DFT results

Task: estimate the r2SCAN with HSE06 band edges result for the point defect O_i in monoclinic Dy2OS2 (P21/c, #14) (in the growth regime where the defect forms most readily).
Answer: ΔEf(q = +2) with the Fermi energy at the VBM 1.10 eV, ΔEf(q = +1) with the Fermi energy at the VBM 1.66 eV, ΔEf(q = 0) with the Fermi energy at the VBM 2.00 eV and ΔEf(q = -2) with the Fermi energy at the VBM 5.40 eV